DFT results

PET-OMat-S (machine-learned potential) predicts that GaAlNP (space group P3m1) has a bulk modulus of 98 GPa.
PBE0@PBE predicts that a (001) film of silver(I) chloride (AgCl) (≈11 Å thick, Ag → Li substitution at the outermost Ag sites) has an E_vac − E_CBM of 2.5 eV.
HSE06@PBE gives the (100) surface of Al5P4As (space group I-4) (8.7 Å film) a theoretical electronic band gap of 1.2 eV.
DFT (PBEsol) predicts that a neutral Se antisite on the W site (Se_{W}) in a sheet of tungsten diselenide (WSe₂) (supercell of 36 atoms) has a theoretical width of the largest electronic gap close to EF of 0.500 eV and a theoretical HOMO-LUMO gap of 0.266 eV.
DFT (PBE) predicts that ZrWC₂ (space group P-6m2, no. 187) (remark: doubtful: it includes the strain energy of another functional's geometry) has a formation energy from the elements of -0.4 eV per atom.
Measurements on GaN (P63mc) find an ionisation energy of 7.5 eV (p-type; sum of electron affinity and band gap). WC gives a (10-10)-oriented surface of gallium(III) nitride (GaN) (11.0 Å thin film) an ionization potential (IP) of 5.9 eV.
DFT (PBE) predicts that Cu₆In₃Al₂GaO₁₂ (space group P-31m, no. 162) has a theoretical density of 5.795 g/cm³, an average nearest-neighbor distance ⟨dNN⟩ of 1.923 Å, a lattice constant a of 5.434 Å, a lattice constant c of 11.67 Å, a mean Ga–neighbor distance (6 nearest neighbors) of 2.089 Å and a mean Al–neighbor distance (6 nearest neighbors) of 2.007 Å.
PBE+D3(BJ) gives a sheet of tantalum(IV) sulfide (TaS₂) (space group R-3m, no. 166) (3 ML) an average DOS within approximately ±0.2 eV of the Fermi level of 0.484 states/eV per atom.
DFT (r2SCAN) gives SnSi₄GeC₄ (space group Cm, no. 8) an average DOS within approximately ±0.4 eV of the Fermi level of 0.091 states/eV per atom.
DFT (PBE) predicts that the (111) antifluorite diberyllium boride surface (13.2 Å thin film) has a theoretical electronic band gap of 0.0 eV.
Measurements on CsBr (Pm-3m) find an electronic permittivity of 2.78 (square of refractive index) and a refractive index of 1.6984 (cubic, at 589 nm, 298 K). DFT (PBE) gives CsCl-type CsBr (space group Pm-3m) an average electronic part of the relative permittivity of 2.926, a n∞ (orientational average) of 1.711 and a ne − no of 0.000.
PBE+D3(BJ) gives an As-on-P substitution (As_{P}) in CaCd₂P₂ (space group P-3m1, no. 164) (on 1 of 12 sublattice sites) (remark: doubtful: it includes the strain energy of another functional's geometry) a substitution energy E_sub of 0.0 eV.
DFT (PBEsol) gives Hf substituting for La in La3Al (space group Pm-3m) (1 in 24) an average DOS within approximately ±0.4 eV of the Fermi level of 1.110 states/eV per atom.
DFT (r2SCAN) gives a neutral vacancy on the N sublattice (V_{N}) (site 3 of 8) in In₃Al₅N₈ (space group Pm, no. 6) (supercell of 32 atoms) a M_tot per cell of 0.904 Bohr magnetons and a max. atomic spin moment ms of 0.043 Bohr magnetons.
optB88-vdW predicts that the (100) SnSi₂CGe₂ surface (space group Imm2, no. 44) (3.6 Å thin film) has an E_vac − E_CBM of 3.9 eV.
hybrid DFT (HSE06) gives Mg₂SiGeO₆ (space group R3, no. 146) a theoretical width of the largest electronic gap close to EF of 6.733 eV and a theoretical HOMO-LUMO gap of 6.733 eV.
DFT (PBE) predicts that Cd₃HgZnTe₅ (space group Cm, no. 8) has a theoretical electronic band gap of 0.2 eV.
DFT (PBEsol) gives the (100) MgCdZnO₃ surface (space group P2₁/m, no. 11) (11.0 Å thin film) a specific surface energy of 1.8 J m⁻².
DFT (r2SCAN) predicts that Ti₄Al₂CN (space group P-3m1, no. 164) (remark: doubtful: it includes the strain energy of another functional's geometry) has a formation energy from the elements of -1.1 eV per atom.
DFT (PBEsol) predicts that the (110) Ta₂WRu surface (space group P4/mmm, no. 123) (4.5 Å thin film) has a specific surface energy of 2.9 J m⁻².
HSEsol gives a (11-20) film of Ga₂AsSb (parent-cubic {110} orientation, thickness of about 8 Å, with replacement of the outermost arsenic by nitrogen) a theoretical electronic band gap of 0.6 eV.
Experimentally, HfN (Fm-3m) has a density of 13840 kg/m³, or 13.84 g/cm³. DFT (PBE) gives hafnium mononitride (HfN) (space group P6₃/mmc, no. 194) a lattice constant a of 3.159 Å, a lattice constant c of 5.452 Å, a theoretical density of 13.56 g/cm³, an average nearest-neighbor distance ⟨dNN⟩ of 2.277 Å and a shortest interatomic distance d_min of 2.277 Å.
DFT (r2SCAN) gives a sheet of Mo4S3Te5 an average DOS within approximately ±0.4 eV of the Fermi level of 0.268 states/eV per atom.
DFT (PBE) predicts that Ti₂Nb₂CN₃ (space group I4/mmm, no. 139) has an average DOS within approximately ±0.4 eV of the Fermi level of 0.423 states/eV per atom.